According to rev-vdW-DF2//r2SCAN+rVV10, the removal of one surface atom as AlO(g) on clean Al(110) surface after uptake of 17.8 O atoms/nm² (in-plane supercell area: 0.90 nm2) (remark: not checked against measurements; a rebuilt layer, which a real surface needn't reach; an upper bound) has a lowest removal energy found among the sites, with any ligands supplied by the surface of 6.68 eV. According to RPBE//r2SCAN+rVV10, the removal of one surface atom as SiF(g) on originally adsorbate-free Si(100) with buckled dimer rows in p(2×2) order, with 1.7 F nm⁻² added by adsorption (in-plane supercell area: 1.18 nm2) (remark: not checked against measurements; an upper bound) has a lowest removal energy found among the sites, with any ligands supplied by the surface of 5.00 eV. At the r2SCAN+rVV10 level, the removal of one surface atom as CuI2(g) on clean Cu(110) surface after uptake of 5.6 I atoms/nm² (in-plane supercell area: 0.72 nm2) (remark: not checked against measurements; an upper bound) shows a lowest removal energy found among the sites, with any ligands supplied by the surface of 5.46 eV. According to RPBE//r2SCAN+rVV10, the removal of one surface atom as MoOCl4(g) on O-precovered Mo(110) (θ_O = 0.5 ML, 2×1, threefold hollows) after Cl adsorption to a coverage of 7.2 nm⁻² (in-plane supercell area: 1.12 nm2) (remark: not checked against measurements; a rebuilt layer, which a real surface needn't reach; an upper bound) has a lowest removal energy found among the sites, with any ligands supplied by the surface of 1.41 eV.